crystal & space group & theory & bulk modulus K [GPa] \\
\hline
Ti16C5N3 & Cm, monoclinic & r²SCAN & 166 \\
Y11Ga20TiO48 & F222, orthorhombic & PBEsol & 169 \\
λ-tantalum pentoxide & - & r²SCAN & 202 \\
Na3AuAl4Si8O24 & P2 & r²SCAN & 144 \\
BaZn(BO3)F & P-6, hexagonal & r²SCAN & 92 \\
YAlI6 & Fdd2, orthorhombic & r2SCAN+rVV10 & 14 \\
Hf9C2N8 & P-1, triclinic & r²SCAN & 249 \\
MgZrAl2 & P4/mmm, tetragonal & r²SCAN & 93 \\
SrMg2N2 & P-3m1, trigonal & r²SCAN & 102 \\
W3Ga2Si4 & I4/mmm, tetragonal & r2SCAN+rVV10 & 212 \\
NaCa3CeV3O13 & P-1, triclinic & r2SCAN+U & 78 \\
K2PtO2 & I4/mmm & r2SCAN+rVV10 & 35 \\
CsSrRu3RhAs4 & Pmm2, orthorhombic & r²SCAN & 62 \\
silver(II) sulfate (AgSO4) & Pnma, orthorhombic & r²SCAN & 43 \\
MoMn7As4 & P4mm, tetragonal & r²SCAN & 89 \\
AlSF & P42/mmc, tetragonal & r²SCAN & 125 \\